DFT results

We ran r²SCAN+rVV10 on the band of the Zn-O stretch of OH bonded to Zn (mixed with the Zn-O stretch of O bonded to Si and Zn; one mode per cell) at the reacting site before the step Zn-O-H* + HfCl4 → Zn-O-HfCl3* + HCl (earlier: ZnMe2 binds at O-H and loses Me as CH4, then H2O replaces the grafted group's Me with OH, releasing CH4) on (101) surface of α-cristobalite SiO<sub>2</sub> with 4.9 Q³ silanols/nm² (supercell cross-section 1.6 nm²) (remark: such values missed their lab check in r2SCAN+rVV10; less sure, as it couples to atoms that were held) and found that its harmonic vibrational frequency is 671 cm^-1 and its harmonic wavenumber after deuteration (H → D) is 658 cm^-1.
When the band of the N-H stretch of hydrogen-bonded NH bonded to two Si (one mode per cell) at the reacting site before the step O-H* + Hf(NMe2)4 → O-Hf(NMe2)3* + HNMe2 on OH/NH-terminated β-Si<sub>3</sub>N<sub>4</sub>(0001) (6.0 OH nm⁻², 6.0 NH nm⁻²) (supercell cross-section 1.5 nm²) is calculated with GGA-PBEsol (remark: such values missed their lab check in r2SCAN+rVV10), the harmonic vibrational frequency is 3221 cm^-1.